Computed values

amorphous InGaZnO4, O atom (neighbours Zn at 1.95 Å (which has 4 O), In at 2.18 Å (5 O), In at 2.21 Å (4 O), In at 2.26 Å (5 O); 3.16 Å from the defect) at an O vacancy (charge +1; the missing O was bonded to 2 In and 1 Zn; nearest metals In at 1.9 Å, In at 2.2 Å, Zn at 2.5 Å, Ga at 3.4 Å and Ga at 3.6 Å); HSE06 on r2SCAN geometries (remark: a learned potential made the glass; this form is never the stable one in HSE06); net s spin on the atom (in its PAW sphere) 0.004 electrons; net p spin on the atom (in its PAW sphere) 0.036 electrons